BaTi0.5Ge0.5O3/La0.5Bi0.5Ga0.25Sc0.75O3 interface, strained to BaTi0.5Ge0.5O3 (001) by a dielectric-dependent hybrid + SOC (remark: this method failed a lab check: barrier for electrons) => electron barrier from the first layer into the second 0.345 eV
Fm-3m Au(111) on F-43m ZnS(111)A by r2SCAN+rVV10 with HSE06 band edges (remark: this method failed a lab check: a barrier's change between two metals on one substrate) => electron barrier 1.95 eV, hole barrier 1.45 eV; vs observed: Au on ZnS (α): Schottky barrier for electrons 2.1 eV (n-type)
NaInSe2 (10-14) [R-3m]/AlGaAs2 (100) [P-4m2] [zincblende (110)] stack by r2SCAN+rVV10 with HSE06 band edges => valence offset (film less substrate) -1.47 eV, conduction offset (film less substrate) -1.43 eV
TlSe-type thallium indium selenide by HSE06 => calculated band gap 1.21 eV; vs observed: band gap 1.2 eV (indirect)
monolayer BiClTe stacked on monolayer MoS2 by r2SCAN+rVV10 => binding energy 14.0 meV/Å², spacing 3.57 Å
K2S3 (110) [Cmc21]/SnO2 (100) [P42/mnm] stack by r2SCAN+rVV10 with HSE06 band edges => valence offset (film less substrate) 2.59 eV, conduction offset (film less substrate) 2.11 eV
Fm-3m ScB12(110) on P-4m2 InGaAs2(100) [zincblende (110)] by r2SCAN+rVV10 (remark: this method failed a lab check: work of separation) => work of separation 2.03 J/m²
Sn (110) [I41/amd]/TiRu (110) [Pm-3m] junction by r2SCAN+rVV10 => work of separation 2.98 J/m², shortest distance across 2.71 Å, contact potential -0.0272 eV
P63/mmc V2AlC(0001) on R-3 Zn2SiO4(21-31) by r2SCAN+rVV10 with HSE06 band edges (remark: this method failed a lab check: a barrier's change between two metals on one substrate) => electron barrier 0.807 eV, hole barrier 4.04 eV
Er3Si5 on CdS(000-1) by r2SCAN with HSE06 band edges (remark: this method failed a lab check: a barrier's change between two contacts on one III–V crystal; this method failed a lab check: a barrier's change between two nitrides or other such compounds on Si or Ge; 4f levels left out) => electron barrier -0.145 eV, hole barrier 2.31 eV
Co2AlSi2 (11-20) [P-3m1]/MgO (100) [Fm-3m] junction, coincidence cell 2 by r2SCAN+rVV10 => shortest distance across 1.84 Å, interface dipole 1.49 eV
Zr (10-11) [P63/mmc]/GeO2 (110) [P42/mnm] junction, coincidence cell 3 by r2SCAN+rVV10 (remark: this method failed a lab check: work of separation) => work of separation 3.28 J/m²
Sn (100) [I41/amd]/Ta2AlC (0001) [P63/mmc] junction, coincidence cell 2 by r2SCAN+rVV10 => work of separation 3.29 J/m², shortest distance across 2.79 Å, contact potential -1.06 eV
MoPt on an amorphous Al2O3 substrate by r2SCAN with HSE06 band edges (remark: a learned potential made the glass; doubtful) => hole barrier 3.72 eV
In3Mg5 [No. 69] by r2SCAN => volume 22.5 Å³ per atom
Pnma PtSi(100) on Fd-3m Ge(111) by r2SCAN+rVV10 with HSE06 band edges (remark: this method failed a lab check: a barrier's change between two metals on one substrate) => electron barrier 0.812 eV, hole barrier -0.141 eV
F-43m BP(100) on Fm-3m BaO(100) by r2SCAN+rVV10 with HSE06 band edges => valence offset (film less substrate) 2.30 eV, conduction offset (film less substrate) 1.03 eV
TiCoSb (110) [F-43m]/B2O3 (01-11) [P3121] junction by r2SCAN+rVV10 => work of separation 0.443 J/m², shortest distance across 2.00 Å, interface dipole -0.521 eV
Ni(001) on SrO-ended SrTiO3(001) (cubic perovskite structure) by r2SCAN+rVV10 => spacing 2.29 Å
Bi2SiO5 (100) [Cmc21]/LaInO3 (110) [Pnma] stack by r2SCAN+rVV10 with HSE06 band edges => valence offset (film less substrate) 0.485 eV, conduction offset (film less substrate) -0.127 eV
P212121 BeO2H2(011) on Fm-3m BaO(100) by r2SCAN+rVV10 with HSE06 band edges => valence offset (film less substrate) -2.30 eV, conduction offset (film less substrate) 2.08 eV
Bi2TeO6 (010) [Cmce]/Cu2ZnGeS4 (001) [I-42m] stack by r2SCAN+rVV10 with HSE06 band edges => valence offset (film less substrate) -2.00 eV, conduction offset (film less substrate) -0.696 eV
FePd (101) [P4/mmm]/TiO2 (101) [P42/mnm] junction by r2SCAN+rVV10 (remark: this method failed a lab check: work of separation) => work of separation 1.66 J/m²
RbNdO2 (0001) [R-3m] with a MoTe2 (001) [P21/m] overlayer by r2SCAN+rVV10 with HSE06 band edges (remark: this method failed a lab check: a barrier's change between two metals on one substrate; 4f levels left out) => electron barrier 4.07 eV, hole barrier 0.721 eV
C2/m MgV2O6(001) on P42/mnm SnO2(100) by r2SCAN+rVV10 => work of separation 1.20 J/m², shortest distance across 1.85 Å, interface dipole -0.932 eV
Ga2O3 (0001) [R-3c]/AlSb (111)B [F-43m] junction by r2SCAN+rVV10 => work of separation 1.88 J/m², shortest distance across 1.77 Å, interface dipole -0.508 eV
CrB4 (100) [Pnnm]/Rh2P (100) [Fm-3m] junction, coincidence cell 3 by r2SCAN+rVV10 => work of separation 5.46 J/m², shortest distance across 2.11 Å, contact potential 0.989 eV
P-43m Cu3TaSe4(110) on I-42d CuInSe2(110) by r2SCAN+rVV10 with HSE06 band edges => valence offset (film less substrate) 0.0987 eV, conduction offset (film less substrate) 1.75 eV
Pt (111) [Fm-3m]/SnSe2 (0001) [P-3m1] junction by r2SCAN+rVV10 => shortest distance across 2.37 Å, interface dipole 0.482 eV
Si0.09375Ge0.90625/Ge interface, strained to Si (001) by HSE06 + SOC => electron barrier from the first layer into the second 0.0521 eV, hole barrier from the first layer into the second -0.110 eV, calculated first layer's gap 0.513 eV, calculated second layer's gap 0.455 eV
RbLaO2 (10-14) [R-3m]/WS2 (0001) [P63/mmc] stack, coincidence cell 2 by r2SCAN+rVV10 with HSE06 band edges => valence offset (film less substrate) 0.202 eV, conduction offset (film less substrate) 3.44 eV
Cd0.125Zn0.875O/Mg0.0625Zn0.9375O on GaN(0001) by HSE06 + SOC => electron barrier from the first layer into the second 0.402 eV, calculated first layer's gap 2.10 eV, calculated second layer's gap 2.59 eV